First-principles data

substrate-free film of 4 cation layers cut parallel to (001) from crystalline SnO₂ of the α-PbO₂ structure type (Pbcn), clean slab, indexed to a 4.7 × 5.7 × 5.2 Å bulk cell by r2SCAN+rVV10 (remark: not checked against measurements; it may have no barrier to the lower form; only metastable) => surface excess stress parallel to the cell edge of length 4.72 Å (positive values indicate tension) 2.81 N/m, surface stress component perpendicular to the 4.72 Å axis (positive in tension) 2.53 N/m, unsigned shear surface stress along the cell's 4.72 Å side 0.00 N/m
bare Ta(110) substrate, ordered monolayer of the carboxylic acid C19H38O2 (R-COOH → RCOO* + ½ H2, R = octadecyl), Γ = 4.35 molecules nm⁻², 1/cell by r2SCAN+rVV10 on rev-vdW-DF2 geometries (remark: not checked against measurements; a carboxylate has bent over, and binds through its carbon too) => energy change per molecule on reaction of the gas with the uncoated surface (negative if energy is released) -5.11 eV
amorphous In-Ga-Zn-O (In:Ga:Zn = 1:1:4), O atom (bonded to 1 Ga and 3 Zn; 3.62 Å from the defect) at interstitial H (charge -1; as H on metal; nearest metals Ga at 1.5 Å, Ga at 2.3 Å, Zn at 2.5 Å, Zn at 3.0 Å and Ga at 3.1 Å) by r2SCAN (remark: not checked against measurements; a learned potential made the glass; usually not the lowest form at this charge; without the cell's charged background, about 0.2 eV higher per unit of positive charge; with the core hole its sign may differ) => initial-state O 1s core-level binding energy shift relative to the O average in the defect-free film -0.11 eV, initial-state O 1s core-level binding energy shift relative to the same atom in the defect-free structure -0.02 eV
third transition state in the aqueous cleavage of the Ge-Cl bond of Ge(OH)3-Cl by OH⁻, 3 further explicit waters, etchant at 1 mol/L, associative path; at this point: Ge-Cl breaks and 2 H transfers by B3LYP-D4/C-PCM => Ge–Cl(leaving group) distance 2.382 angstrom, imaginary frequency magnitude 927 cm^-1